Calculated properties

PBEsol + Boltzmann transport with a constant mean free path predicts that NiPdGe (P4/nmm) (DFT-r2SCAN optimised crystal structure) (remark: the same calculation in r2SCAN missed its lab check; the mean Hall coefficient's sign depends on the scattering that is assumed) has an ordinary low-field Hall coefficient R$_{H}$ for B ∥ a at 295 K (negative for electrons) of -7.46 ×10⁻¹⁰ m³/C, a normal Hall coefficient at 295 K in a weak magnetic field parallel to c (negative for n-type conduction) of -2.90 ×10⁻¹⁰ m³/C and an ordinary Hall coefficient R$_{0}$ in the weak-field limit at 295 K, averaged over directions (negative for electron-like carriers) of -5.94 ×10⁻¹⁰ m³/C.
LAK + Boltzmann transport with a constant relaxation time predicts that KNi$_{2}$In$_{9}$ (P6/mmm) (DFT-r2SCAN optimised crystal structure) (remark: the same calculation in r2SCAN missed its lab check on Hall coefficients for a constant mean free path; a component's sign depends on the scattering that is assumed) has an ordinary low-field Hall coefficient R$_{H}$ for B ∥ a at 295 K (negative for electrons) of 5.82 ×10⁻¹⁰ m³/C, a normal Hall coefficient at 295 K in a weak magnetic field parallel to c (negative for n-type conduction) of 8.00 ×10⁻¹⁰ m³/C and an ordinary Hall coefficient R$_{0}$ in the weak-field limit at 295 K, averaged over directions (negative for electron-like carriers) of 6.55 ×10⁻¹⁰ m³/C.
LAK + Boltzmann transport with a constant mean free path gives B2 YTl (DFT-r2SCAN optimised crystal structure) (remark: the same calculation in r2SCAN missed its lab check) an ordinary R$_{H}$ at 295 K (low-field limit, negative if electron-like) of -1.90 ×10⁻¹⁰ m³/C.
LAK + Boltzmann transport with a constant mean free path gives ScCuSi (P-62m) (DFT-r2SCAN optimised crystal structure) (remark: the same calculation in r2SCAN missed its lab check; so anisotropic that a polycrystal's value can lie far from the mean) an ordinary low-field Hall coefficient R$_{H}$ for B ∥ a at 295 K (negative for electrons) of -10.4 ×10⁻¹⁰ m³/C, a normal Hall coefficient at 295 K in a weak magnetic field parallel to c (negative for n-type conduction) of 20.9 ×10⁻¹⁰ m³/C and an ordinary Hall coefficient R$_{0}$ in the weak-field limit at 295 K, averaged over directions (negative for electron-like carriers) of 0.007 ×10⁻¹⁰ m³/C.